First-principles data

compound & symmetry & system & method & calculated minimum direct band gap [eV] \\
\hline
orthorhombic AuMgRbS$_{2}$ & Cmme, orthorhombic & - & evGW0@r2SCAN & 3.539 \\
rhombohedral SnCdS$_{2}$ & R$\bar{3}$m, rhombohedral & cell parameters taken from PbSnS$_{2}$ & vdW-DF-C09 & 0.536 \\
rhombohedral Mg$_{2}$SeTe & R$\bar{3}$m, rhombohedral & -2.4% (0001) biaxial strain & WC & 1.366 \\
tetragonal ZnLiKTe$_{2}$ & I$\bar{4}$m2, tetragonal & - & PBE0 & 3.077 \\
trigonal LaGeTaO$_{6}$ & P$\bar{3}$1c, trigonal & - & evGW@r2SCAN & 6.499 \\
tetragonal LiCsI$_{2}$ & P4/nmm, tetragonal & -1.5% [001] uniaxial strain & evGW0@r2SCAN & 6.431 \\
CsNaLi2Se2 & P4mm & - & r²SCAN & 2.460 \\
monoclinic Ag$_{3}$As$_{11}$ & Cm, monoclinic & - & HSE06 & 1.223 \\